Computed values

Task: estimate the DFT (r2SCAN) result for RuSiY2 in Amm2.
Answer: room-temperature resistivity 50 μΩ-cm

Q: What does DFT (r2SCAN) give for OSc2Zn in R3m (remark: without LO-TO splitting)?
A: The ω_max(Γ) is 415 1/cm.

Task: estimate the DFT (r2SCAN) result for Ag2HgSe4Si in Pmn2_1.
Answer: hole conductivity effective mass (directional harmonic mean) 0.712 m_e

Q: What does CAM-B3LYP give for AuBiCsRb in Ama2 (lattice fixed to that of CsKAuBi)?
A: The calculated smallest direct gap is 3.802 eV.